{"formula": "OsNa2SbO6", "sg": "#12", "xc": "r2SCAN meta-GGA", "total magnetic moment per atom [μB per atom]": 0.00}
{"formula": "CsCeNb2O7", "sg": "P4/mmm", "xc": "r2SCAN meta-GGA", "total magnetic moment per atom [μB per atom]": 0.00}
{"formula": "TiLi2TeO6", "sg": "#146", "xc": "r2SCANh", "total magnetic moment per atom [μB per atom]": 0.00}
{"formula": "Ag12Te5S2", "sg": "#1", "xc": "DFT (PBE)", "total magnetic moment per atom [μB per atom]": 0.00}